We ran LAK on r2SCAN geometries on an O atom (neighbours Ga at 1.87 Å (which has 4 O), Zn at 2.13 Å (4 O), In at 2.27 Å (5 O), In at 2.53 Å (4 O); 1.94 Å from the defect) at an O vacancy (charge +1; the missing O was bonded to 2 In and 1 Zn; nearest metals In at 2.0 Å, In at 2.1 Å, Zn at 2.1 Å, Ga at 2.9 Å and Zn at 3.4 Å) in a-InGaZnO4 cooled at a rate of 3 × 10¹² K/s (remark: not checked against measurements; a learned potential made the glass; this form is never the stable one in HSE06) and found that its A_iso(¹⁷O) is -75.5 MHz, its oxygen-17 principal hyperfine parameter A of smallest magnitude is -69.1 MHz, its intermediate-magnitude principal value of the ¹⁷O hyperfine tensor is -69.3 MHz and its largest-magnitude ¹⁷O A-tensor principal component is -88.0 MHz.